Computed values

vitreous GeO2, reaction Ge-O + H2O → Ge-OH + H-O of one molecule with one Ge-O bond, at one 1.77 Å bond picked for a low transition state and for a low product, with the attacked Ge bonded to 4 O, and the leaving O to 2 Ge at an angle of 114° to the bond, with the molecule beside it, before it reacts by r2SCAN+rVV10 (remark: a learned potential made the glass) -> q_Bader(attacked Ge) 2.56 e, net atomic charge of the leaving O from Bader analysis -1.21 e, partial charge (Bader) on the molecule's O -1.30 e, Bader charge on the transferred H atom 0.67 e